Calculated properties

| Compound | Symmetry | Functional | Remark | Largest spin moment on one atom [μB] |
|---|---|---|---|---|
| FeNiHf2O6 | R3 | SCAN | doubtful: the run may have ended in a false, metastable or unconverged electronic or spin state | 3.693 |